When the reaction SiHCl3(g) + H* → SiHCl2* + HCl(g) (exchange with a surface group; the two bonds swap partners) at a surface Si atom on hydrogen-covered (111) surface of silicon (periodic cell with a 1.15 nm² cross section) is calculated with r²SCAN+rVV10, the ΔZPE‡ relative to the adsorbed pre-reaction complex is -0.08 eV, the ΔZPE‡ relative to the separated reactants is -0.07 eV, the ZPE correction to the pre-reaction adsorption energy is 0.01 eV and the ΔZPVE from isolated reactants to isolated products is -0.05 eV.
When the etch step *MoO2F + *F → MoO2F2(g) (the Mo is an adatom, and takes F from the terrace) on Mo(110) with 8.0×10¹⁴ F/cm² on its terrace (lateral cell area of 1.12 nm²) is calculated with r²SCAN+rVV10 (remark: the saddle covers only part of the step; the saddle may be that of another motion), the zero-point correction to the activation barrier (from an intermediate) is -0.02 eV.
When the reaction SiH4(g) → SiH3* + H* (dissociative adsorption) at neighbouring atoms of two dimers in one row (bare Ge and bare Ge) on clean Si(001)-2×1 (2.36 nm² cell) is calculated with r²SCAN+rVV10, the ΔE_ZPE of the intrinsic activation barrier (adsorbed state → TS) is -0.05 eV, the zero-point correction to E_TS, with the separated reactants as the zero of energy is -0.02 eV and the ZPE correction to the adsorption energy of the unreacted adsorbed state is 0.03 eV.
We ran r²SCAN+rVV10 on the reaction N (adatom) + As (top layer) → N (top layer) + As (adatom) (an adatom's exchange into the top layer) on clean Si(001)-(2×1) with its surface layer replaced by As (2.36 nm² slab cell) and found that its zero-point correction to the activation barrier (from an intermediate) is -0.02 eV and its ZPE correction to the reaction energy is 0.02 eV.
We ran r²SCAN+rVV10 on the etch step (*O)2SiF2 + HF(g) + H2O(g) → (*O)SiF3 + *OH + H2O(g) (HF breaking the Si-O back bond, with H2O as the proton's relay; once the site has reacted with 1 HF) on amorphous SiO2 (4.1 OH/nm²) (initial bond lengths at one Si site: Si–F 1.57 and 1.57 Å, Si–O 1.61 and 1.61 Å, cell area 1.45 nm²) (remark: one patch of a glass that a learned potential made; one site of one small amorphous model; the surface is metastable, as it has a lower form) and found that its change in zero-point energy from the adsorbed state to the transition state is -0.04 eV, its ZPE(TS) − ZPE(separated reactants) is 0.15 eV, its zero-point correction to the joint adsorption energy of both molecules before they react is 0.19 eV and its reaction ZPE change, ΔZPE_rxn (separated products minus separated reactants) is 0.10 eV.
We ran r²SCAN+rVV10 on the etch step *TiF2 + HF(g) → *TiF2-F + H (on 1 O) (HF splitting its H-F bond) on (110)-oriented rutile TiO2 whose fluorinated surface holds 5.2 terminal and 5.2 bridging F ligands per square nanometre (Ti–O = 1.86/1.90/1.90/2.02 Å and Ti–F = 1.97/1.97 Å for one Ti of the site before the step, 1.15 nm² supercell) (remark: sensitive to the slab's thickness; the surface is metastable, as it has a lower form) and found that its change in zero-point energy from the adsorbed state to the transition state is -0.04 eV, its ZPE(TS) − ZPE(separated reactants) is 0.03 eV, its ZPE correction to the adsorption energy before reaction is 0.06 eV and its ΔZPE of reaction (separated reactants → product) is 0.14 eV.
When the reaction PH3(g) → PH2* + H* (dissociative adsorption; PH2 goes to the Ge atom and H to the P atom) at the two atoms of one dimer (bare Ge and bare P) on clean Ge(001)-(2×1) surface (2.56 nm² slab cell) is calculated with r²SCAN+rVV10 (remark: the adsorbed state is at another site), the ΔE_ZPE of the intrinsic activation barrier (adsorbed state → TS) is -0.11 eV and the ZPE correction to the adsorption energy of the unreacted adsorbed state is 0.08 eV.
When the reaction O-H* + SiMe3(NMe2) → O-SiMe3* + HNMe2 (first ligand exchange) on hydroxylated m-ZrO2(-111) with 4.5 bridging OH groups per nm² (1.33 nm² slab cell) is calculated with r²SCAN+rVV10, the ΔE_ZPE of the intrinsic activation barrier (adsorbed state → TS) is 0.04 eV, the zero-point correction to E_TS, with the separated reactants as the zero of energy is 0.04 eV, the ZPE correction to the adsorption energy of the unreacted adsorbed state is 0.00 eV and the difference in zero-point energy between the separated products and the separated reactants (products minus reactants) is 0.05 eV.
When the ligand transfer F* + SOCl2 → Cl* + SOFCl, which hands Cl to a top In atom (originally bonded to 3 O and 3 F) on fluorinated bixbyite In2O3(111), with 3.4 F per nm² (1.78 nm² cell) is calculated with r²SCAN+rVV10, the change in zero-point energy from the adsorbed state to the transition state is 0.00 eV, the ZPE(TS) − ZPE(separated reactants) is 0.03 eV and the ZPE correction to the adsorption energy before reaction is 0.03 eV.
We ran r²SCAN+rVV10 on the reaction NMe2* + H* → HNMe2 (ligand's removal by adsorbed hydrogen; following HNMe2 → NMe2* + H*) on bare Ir(111) (1.02 nm² cell) and found that its zero-point energy correction to the activation energy is -0.03 eV and its change in zero-point energy on reaction to the separated products is 0.15 eV.
We ran r²SCAN+rVV10 on the ligand transfer O* + Hacnac → O-H* + acnac* (acnac = 4-iminopent-2-en-2-olate), which hands acnac to a top Hf atom (originally bonded to 5 O) on bare a-HfO2 (lateral cell area of 1.19 nm²) (remark: one patch of a glass that a learned potential made) and found that its change in zero-point energy from the adsorbed state to the transition state is -0.13 eV, its ZPE(TS) − ZPE(separated reactants) is -0.09 eV, its ZPE correction to the adsorption energy before reaction is 0.04 eV and its ΔZPE of reaction (separated reactants → product) is -0.03 eV.
We ran r²SCAN+rVV10 on the ligand transfer F* + SiCl2(CH3)2 → Cl* + SiFCl(CH3)2, which hands Cl to a top Hf atom (originally bonded to 6 F) on amorphous HfF4 (lateral cell area of 1.39 nm²) (remark: one site of one small amorphous model) and found that its change in zero-point energy from the adsorbed state to the transition state is -0.01 eV, its ZPE(TS) − ZPE(separated reactants) is 0.03 eV, its ZPE correction to the adsorption energy before reaction is 0.04 eV and its reaction ZPE change, ΔZPE_rxn (separated products minus separated reactants) is 0.01 eV.
We ran r²SCAN+rVV10 on the etch step (*N)2(*NH)Si(NH2) + HF(g) → (*N)2(*NH)SiF + NH3(g) (HF replacing NH2) on (0001) surface of β-Si3N4 with 6.0 NH2 nm⁻² and 6.0 NH nm⁻² (lateral cell area of 1.50 nm²) and found that its change in zero-point energy from the adsorbed state to the transition state is 0.07 eV, its ZPE(TS) − ZPE(separated reactants) is 0.15 eV, its ZPE correction to the adsorption energy before reaction is 0.08 eV and its reaction ZPE change, ΔZPE_rxn (separated products minus separated reactants) is 0.03 eV.
When the reaction SiHCl3(g) + H* → SiHCl2* + HCl(g) (exchange with a surface group; the two bonds swap partners) at a surface Ge atom on Ge(110)-H surface (1.36 nm² slab cell) is calculated with r²SCAN+rVV10, the ΔE_ZPE of the intrinsic activation barrier (adsorbed state → TS) is -0.07 eV, the zero-point correction to E_TS, with the separated reactants as the zero of energy is -0.06 eV, the ZPE correction to the adsorption energy of the unreacted adsorbed state is 0.01 eV and the difference in zero-point energy between the separated products and the separated reactants (products minus reactants) is -0.04 eV.
We ran r²SCAN+rVV10 on the reaction C (second layer) + Si (top layer) → C (top layer) + Si (second layer) (direct exchange between the top two layers; the two bonded atoms swap places directly, with no adatom or vacancy to help) on Si(001) surface with a 2×1 surface unit cell and Cl termination (2.36 nm² slab cell) and found that its zero-point energy correction to the activation energy is -0.03 eV and its ZPE correction to the reaction energy is 0.00 eV.
We ran r²SCAN+rVV10 on the etch step *ReBr + *Br → ReBr2(g) (the Re is an adatom, and takes Br from the terrace) on Re(0001) with 1.0×10¹⁴ Br/cm² on its terrace (lateral cell area of 1.05 nm²) and found that its ZPE correction to the activation energy is -0.01 eV.
We ran r²SCAN+rVV10 on the etch step *Ru + *Br → RuBr(g) (the Ru is an adatom, and takes Br from the terrace) on Ru(0001) with 1.0×10¹⁴ Br/cm² on its terrace (lateral cell area of 1.01 nm²) (remark: a structure isn't fully relaxed) and found that its ZPE correction to the activation energy is -0.01 eV.
We ran r²SCAN+rVV10 on the etch step CF3I(g) → CF3 (on 1 O) + I (on 2 Zn) (CF3I breaking its C-I bond) on clean amorphous InGaZnO4 surface (periodic slab with a lateral area of 1.16 nm²) (remark: one patch of a glass that a learned potential made) and found that its vibrational zero-point correction to ΔE‡ with respect to the pre-reaction adsorption complex is -0.01 eV, its ZPE correction to E_TS (referenced to the separated reactants) is 0.00 eV, its zero-point energy correction to the adsorption energy prior to reaction is 0.01 eV and its ΔZPE of reaction, from isolated reactants to product is 0.06 eV.
When the reaction SiH3CH3(g) → SiH2CH3* + H* (dissociative adsorption) at the two atoms of one dimer (bare Si and bare Si) on adsorbate-free Si(001)-2×1 with one P atom on the nearest crystallographically similar top site not bonded to the site (2.36 nm² slab cell) is calculated with r²SCAN+rVV10, the ΔE_ZPE of the intrinsic activation barrier (adsorbed state → TS) is -0.01 eV, the zero-point correction to E_TS, with the separated reactants as the zero of energy is 0.01 eV, the ZPE correction to the adsorption energy of the unreacted adsorbed state is 0.02 eV and the ΔZPE of reaction (separated reactants → product) is 0.05 eV.
When the reaction Cl* + H* → HCl(g) (recombinative desorption) at the two atoms of one dimer (Ge-Cl and Ge-H) on otherwise adsorbate-free Si0.75Ge0.25(001) 2×1 surface, epitaxially strained to Si (−1.0%) (2.36 nm² slab cell) is calculated with r²SCAN+rVV10 (remark: one random arrangement of the alloy), the zero-point energy correction to the activation energy is -0.08 eV and the change in zero-point energy on reaction to the separated products is -0.06 eV.
When the reaction SiMe3(NMe2) → SiMe3* + NMe2* (dissociative adsorption) on bare rutile SnO2(110) (1.29 nm² cell) is calculated with r²SCAN+rVV10 (remark: sensitive to the slab's thickness), the ΔE_ZPE of the intrinsic activation barrier (adsorbed state → TS) is -0.02 eV, the zero-point correction to E_TS, with the separated reactants as the zero of energy is -0.03 eV and the ZPE correction to the adsorption energy of the unreacted adsorbed state is -0.01 eV.
We ran r²SCAN+rVV10 on the reaction H* + H* → H2(g) (recombinative desorption) at the two atoms of one dimer (Si-H and Si-H) on Si(001)-(2×1)-H surface, one Sb atom located just below the surface reaction site (2.36 nm² slab cell) (remark: its electronic state is in doubt) and found that its zero-point energy correction to the activation energy is -0.16 eV.
When the etch step (*Cl)2(*N)GaCl → the surface without it + GaCl3(g) (GaCl3 leaving; once the site has reacted with 3 Cl2) on GaN(10-10) (clean surface) (periodic slab with a lateral area of 0.99 nm²) is calculated with r²SCAN+rVV10 (remark: it's only for a move to another site; the saddle may be that of another motion), the zero-point correction to the activation barrier is -0.01 eV.
When the reaction H* + H* → H2(g) (recombinative desorption) at two bonded surface atoms (Ga-H and N-H) on otherwise adsorbate-free Al0.5Ga0.5N(10-10) surface (1.27 nm² slab cell) is calculated with r²SCAN+rVV10 (remark: one random arrangement of the alloy), the zero-point energy correction to the activation energy is -0.15 eV and the change in zero-point energy on reaction to the separated products is -0.23 eV.